(11-20) 9R-ZnS surface, 7.5-Å-thick slab
functional: hybrid DFT (HSE06)
electron affinity χ: 2.80 eV
measured: ZnS (phase not stated): electron affinity 3.9 eV (300 K)

BaSr3Ca2Mo2O12 (P-4m2)
functional: DFT (r2SCAN)
E_form: -2.93 eV/atom

PdNiSi (P-62m, No. 189), Ge on the Si site (next to 3 Ni and 6 Pd), 11.1% Ge doping
functional: SCAN
electronic DOS in a window of about ±0.4 eV centered on the Fermi energy: 0.266 states/eV per atom

GaAl₅N₆ (Cm, No. 8)
functional: PBE0@PBE
theoretical widest band gap in the vicinity of the Fermi level: 5.558 eV
theoretical gap between the highest occupied and lowest unoccupied levels: 5.558 eV